First-principles data

Co3W (Pmmm, #47), ferromagnetic (110) sheets with alternating magnetization
functional: DFT-PBE
mean density of states in a window of roughly ±0.4 eV centred on EF: 1.281 states/eV per atom
max. atomic spin moment ms: 0.972 Bohr magnetons

SiGe5N8 (Pm), +3% biaxial strain in the (001) plane
functional: DFT-PBEsol
direction-averaged hole mass mh (harmonic mean): 1.354 m_0

fluorite-type CoSi2 (Fm-3m, #225), under biaxial strain of -0.5% in the (111) plane
functional: DFT (r2SCAN)
remark: without LO-TO splitting
highest phonon wavenumber at q = 0 (without LO–TO splitting): 356 cm-1

In2PAs (P-4m2, #115), under uniaxial strain of +2% in the [001] direction
functional: SevenNet-l3i5+D3(BJ) (machine-learned potential)
average volume per atom: 27.2 A^3/atom

Li2SeO4 (Cmcm, #63)
functional: DFT-PBEsol
B0: 54 GPa

TiHfO4 (C2/m, #12), under biaxial strain of +2% in the (010) plane
functional: hybrid DFT (HSE06)
theoretical electronic band gap: 4.24 eV
measured: TiHfO4 (orthorhombic, Pbcn): optical gap = 3.42 eV (nanostructure, nanocrystalline sputtered film, allowed indirect transition, optical transmission)

Hg3S2Se (C2)
functional: GW (G0W0@PBE)
theoretical electronic band gap: 1.59 eV

stannite HgCu2SiTe4 (I-42m, #121), under uniaxial strain of -0.75% in the [110] direction
functional: MACE-MPA-0 (machine-learned potential)
average volume per atom: 29.0 A^3/atom

Bi2Fe2Rb (I4/mmm, #139), FM
functional: DFT-PBE
mean density of states in a window of roughly ±0.4 eV centred on EF: 0.519 states/eV per atom
spin polarization around the Fermi energy: 0.52 %
max. atomic spin moment ms: 2.343 Bohr magnetons

SnCu6Ge (Pmm2, #25), under uniaxial strain of -0.8% in the [010] direction
functional: DFT-PBE
average volume per atom: 13.8 A^3/atom

Sn2LaNaO6 (Imm2, #44)
functional: SevenNet-0 (machine-learned potential)
average volume per atom: 13.3 A^3/atom

TaMo (I41/amd)
functional: PET-OMat-S (machine-learned potential)
average volume per atom: 16.9 A^3/atom

GaPdLiF6 (P-31c, #163)
functional: DFT (LDA)
remark: doubtful: it includes the strain energy of another functional's geometry
heat of formation: -2.33 eV atom⁻¹

AlYO3 (Imma, #74)
functional: DFT-PBE
direction-averaged hole mass mh (harmonic mean): 1.010 m_0
Hill-averaged shear modulus GH: 98.17 GPa
E_Hill: 250.3 GPa
ΔE (vs. Pm-3m phase): -106.7 meV atom⁻¹
Hill-averaged Poisson ratio: 0.275

PbSi4C3Ge2 (R3m, #160), at a pressure of 6 GPa
functional: DFT (LDA)
mean density of states in a window of roughly ±0.2 eV centred on EF: 0.171 states/eV per atom

NbTiN2 (C2/m, #12), uniaxial strain ∥ [010]: +1.5%, transverse dimensions constant
functional: vdW-DF-cx
mean density of states in a window of roughly ±0.2 eV centred on EF: 0.413 states/eV per atom

Pd4GeHf (P-6m2, #187)
functional: PBE+rVV10L
mean density of states in a window of roughly ±0.2 eV centred on EF: 0.585 states/eV per atom

MgCd4ZnS6 (P3m1)
functional: DFT (r2SCAN)
heat of formation: -0.95 eV atom⁻¹

CuAsPCl (P3m1, #156)
functional: MACE-MPA-0+D3(BJ) (machine-learned potential)
average volume per atom: 18.2 A^3/atom

WTe2, two-dimensional crystal, -0.8% in-plane uniaxial strain perpendicular to the shortest lattice vector
functional: DFT-PBEsol
average nearest-neighbor distance: 2.703 Å
vertical distance between the top and bottom atoms: 3.632 Å
shortest W–X distance (X in the first shell): 2.703 Å
longest W–X distance (X = first-shell neighbor): 2.708 Å
resulting in-plane strain in the transverse direction: 0.126 %

IrPd3Si4 (Pm)
functional: PET-OMat-S (machine-learned potential)
heat of formation: -0.58 eV atom⁻¹

TiHf2CN2 (I4mm, #107), (001) plane strained biaxially by +1%, remaining dimensions unchanged
functional: MACE-MPA-0 (machine-learned potential)
strain energy: 4.683 meV atom⁻¹
mean in-plane stress σ∥ (positive = tensile): 6.470 GPa

SnAlZn3Pt3 (Amm2, #38)
functional: DFT-PBE
longest Pt–X distance (X = first-shell neighbor): 3.074 Å

AlSbO4 (P3121, #152), at a pressure of 6 GPa
functional: hybrid DFT (HSE06)
theoretical electronic band gap: 4.24 eV